According to PET-MAD-S 1.6 (machine-learned potential), ZrSi2C3 [P63mc] has a volume per atom of 12.3 Å³ per atom.
At the PBE level, the Pt-Pd-Au compound PtPdAu6 [P4/mmm] shows a volume per atom of 17.3 Å³ per atom.